First-principles data

The reaction RuCp2 → Ru(C5H5)* + C5H5* (RuCp2 = bis(cyclopentadienyl)ruthenium) on amorphous TiO2 with 4.1 OH per nm² (1.46 nm² cell) was studied in r2SCAN+rVV10 (remark: one patch of a glass that a learned potential made; the product is barely a minimum), where its bond distance of the new Ru-O bond in the final state equals 2.07 Å and its bond distance of the new C-Ti bond in the final state equals 2.46 Å.
Within r2SCAN+rVV10, the reaction O-H* + Ru(EtCp)(dmpd) → O-Ru(dmpd)* + EtCpH (Ru(EtCp)(dmpd) = (2,4-dimethylpentadienyl)(ethylcyclopentadienyl)ruthenium) on OH-covered Cu2O(100) (5.6 bridging OH per nm²), a model for native Cu oxide (A = 1.43 nm² per cell) is found to have a bond distance of the new Ru-O bond in the final state of 1.92 Å.
The reaction O-H* + Ru(EtCp)(NC4H4) → O-Ru(EtCp)* + pyrrole (Ru(EtCp)(NC4H4) = (ethylcyclopentadienyl)(pyrrolyl)ruthenium) on m-ZrO2(-111) hydroxylated with 4.5 bridging OH nm⁻² (A = 1.33 nm² per cell) was studied in r2SCAN+rVV10, where its bond distance of the new Ru-O bond in the final state equals 1.95 Å.
The reaction O-H* + Ru(acac)3 → O-Ru(acac)2* + Hacac (Ru(acac)3 = tris(acetylacetonato)ruthenium) on β-Si3N4(0001) with mixed OH/NH termination (6.0 and 6.0 groups per nm², respectively) (A = 1.50 nm² per cell) was studied in r2SCAN+rVV10 (remark: the slab has a lower form), where its bond distance of the new Ru-O bond in the final state equals 1.95 Å.